Within r2SCAN+rVV10, a t-HfO$_2$ (110) slab in vacuum (P42/nmc, 2 cation layers) (indexed on a 3.6 × 3.6 × 5.2 Å cell, in-plane lattice relaxed, with areas as cut, bare) (remark: not checked against measurements; the film left that phase as it relaxed, and what it became depends on the search) is found to have a mean interplanar spacing of cation planes 1 and 2 over both film surfaces, indexed from each surface inwards of 2.390 Å.
a vacuum-separated ZrO$_2$ (210) slab containing 12 cation planes and constructed from the antipolar orthorhombic structure (space group Pbca) (indexed on a 10.1 × 5.3 × 5.1 Å cell, bare) was studied in r2SCAN+rVV10 (remark: not checked against measurements), where its mean interplanar spacing of cation planes 1 and 2 over both film surfaces, indexed from each surface inwards equals 1.296 Å, its mean interplanar spacing of cation planes 2 and 3 over both film surfaces, indexed from each surface inwards equals 2.236 Å, its mean interplanar spacing of cation planes 3 and 4 over both film surfaces, indexed from each surface inwards equals 1.498 Å, its mean interplanar spacing of cation planes 4 and 5 over both film surfaces, indexed from each surface inwards equals 2.100 Å, its mean interplanar spacing of cation planes 5 and 6 over both film surfaces, indexed from each surface inwards equals 1.555 Å and its mean interplanar spacing of cation planes 6 and 7 over both film surfaces, indexed from each surface inwards equals 2.079 Å.
an unsupported (010) nanosheet comprising 6 cationic layers of orthorhombic Pca21-Hf$_{0.5}$Zr$_{0.5}$O$_2$ (polar axis c, Hf and Zr in alternate planes, with 2 × (O added as a peroxide) on each face per 27 Å² cell) was studied in r2SCAN+rVV10 (remark: not checked against measurements), where its cation layer 1–2 spacing (numbering from the higher-E$_{vac}$ side) equals 2.353 Å, its cation layer 2–3 spacing (numbering from the higher-E$_{vac}$ side) equals 2.693 Å, its cation layer 3–4 spacing (numbering from the higher-E$_{vac}$ side) equals 2.353 Å, its cation layer 4–5 spacing (numbering from the higher-E$_{vac}$ side) equals 2.682 Å and its cation layer 5–6 spacing (numbering from the higher-E$_{vac}$ side) equals 2.440 Å.
Within r2SCAN+rVV10, free-standing SnO$_2$ in the rutile structure (P42/mnm, (101) slab, thickness = 2 cation layers) (bare) (remark: not checked against measurements) is found to have a mean interplanar spacing of cation planes 1 and 2 over both film surfaces, indexed from each surface inwards of 2.508 Å.
a substrate-free cubic CeO$_2$ film (Fm-3m fluorite phase, (100) orientation, 6 cation layers) (with 1 HF taken up on each face per 29 Å² cell) was studied in r2SCAN+rVV10 (remark: not checked against measurements), where its mean interplanar spacing of cation planes 1 and 2 over both film surfaces, indexed from each surface inwards equals 2.707 Å, its mean interplanar spacing of cation planes 2 and 3 over both film surfaces, indexed from each surface inwards equals 2.717 Å and its mean interplanar spacing of cation planes 3 and 4 over both film surfaces, indexed from each surface inwards equals 2.713 Å.